Computed values

formula; symmetry; theory; remark; result
CaFeV(P2O7)2; P1; r²SCAN+U; -; "B/G ratio 1.52; longitudinal speed of sound 6.29 km s⁻¹; shear sound velocity 3.72 km s⁻¹; average elastic wave velocity vm 4.13 km s⁻¹; Debye temperature TD 529 K; amorphous limit of the lattice thermal conductivity 1.4 W m⁻¹ K⁻¹"
cesium sodium antimonide (CsNaSb); I4/mmm; r²SCAN+rVV10; -; cell volume per atom 41.0 Å³/atom
Ti-Mn-Ru compound Ti2MnRu; Fm-3m; r2SCAN; -; "σ_abs/V for a small spherical nanoparticle in water at λ = 400–700 nm 9.5 μm²/μm³; σ_abs/V for a small spherical nanoparticle in water at λ = 700–1350 nm 4.7 μm²/μm³"
C32H20B2F20P2; P-1; r²SCAN+rVV10; -; "boron electric field gradient (Vzz) 0.82 ×10²¹ V/m²; EFG asymmetry parameter η at the B site 0.79; B NQCC (absolute value) 0.805 MHz; position of the highest-frequency peak in the boron NQR spectrum 0.443 MHz; phosphorus electric field gradient (Vzz) -3.34 ×10²¹ V/m²; EFG asymmetry parameter η at the P site 0.93"
cesium copper zirconium fluoride (Cs2Cu3ZrF12); R-3m; r²SCAN+U; -; "Cu NQCC (absolute value) 119 MHz; position of the highest-frequency peak in the copper NQR spectrum 59.8 MHz; zirconium electric field gradient (Vzz) 3.32 ×10²¹ V/m²; EFG asymmetry parameter η at the Zr site 0.05; Zr NQCC (absolute value) 14.1 MHz; position of the highest-frequency peak in the zirconium NQR spectrum 4.24 MHz"
potassium vanadium oxide (KV6O11); P21; r²SCAN+U; -; "single-crystal elastic constant C11 340 GPa; single-crystal elastic constant C12 109 GPa; single-crystal elastic constant C13 138 GPa; single-crystal elastic constant C22 268 GPa; single-crystal elastic constant C23 104 GPa; single-crystal elastic constant C33 311 GPa"
C24H31BN9Tl; R3m; r²SCAN+rVV10; -; "energy above hull (E_hull) 193 meV per atom; cohesive energy per atom 4.75 eV per atom; mass density 1.72 g/cm³; formation energy per atom including spin-orbit coupling -0.058 eV per atom"
scandium rhodium germanide (ScRhGe); P-62m; r2SCAN; -; "interband contribution to ε2 at 3 eV 18; interband contribution to ε2 at 5 eV 8.4"
Ni-Ir compound NiIr3; Imm2; r2SCAN; -; density of states at the Fermi energy 0.86 per eV per atom
chromium rhodium sulfide (Cr3Rh3S8); P-1; r2SCAN; -; "mean Cr Bader volume 9.6 Å³; mean Rh Bader volume 14.1 Å³; mean S Bader volume 19.8 Å³"
K2ZnMnF6; Fm-3m; r²SCAN+U; -; enthalpy of formation -2.94 eV per atom
Y-Ir-Ga compound Y2Ir2Ga; Immm; r2SCAN; metallic, and in good metals electrons carry most of the heat; "B/G ratio 3.09; longitudinal speed of sound 4.27 km s⁻¹; shear sound velocity 2.03 km s⁻¹; average elastic wave velocity vm 2.28 km s⁻¹; Debye temperature TD 250 K; amorphous limit of the lattice thermal conductivity 0.63 W m⁻¹ K⁻¹"